| Formula | Space group | Functional | Remark | net magnetic moment μ [μ_B/atom] | measured |
|---|---|---|---|---|---|
| Fe4Ni5Al10 | I4/m | PBEsol | - | 0.00 | - |
| Nb49Ge23 | Pm, No. 6 | r²SCAN | - | 0.00 | - |
| Sr4CaSi2Sb | I4/mcm, No. 140 | r²SCAN | the magnetic order is undecided | 0.12 | - |
| CsGa(NH2)F3 | P212121 | HSE06 | - | 0.00 | - |
| La5Se4S4 | I-4 | r2SCAN+rVV10 | the magnetic order is undecided | 0.08 | - |
| VO2F·H2O | P1 | r2SCAN+D4 | - | 0.00 | - |
| Ba4Sc3TcO12 | Im-3m | r²SCAN | - | 0.00 | - |
| YAcN2 | Pna2_1, No. 33 | r2SCANh | - | 0.00 | - |
| Y5Bi2Te4 | R-3m | r2SCAN+rVV10 | - | 0.00 | - |
| Mg35Se | P3m1, No. 156 | r²SCAN | - | 0.00 | - |
| NiMnO3 | C2/m, No. 12 | r2SCAN+U | - | 0.60 | NiMnO3 (R-3): saturation moment per atom = 0.152 μB (0 K) |
| Sr7CuPd8F48 | P-1, No. 2 | HSE06 | the magnetic order is undecided | 0.02 | - |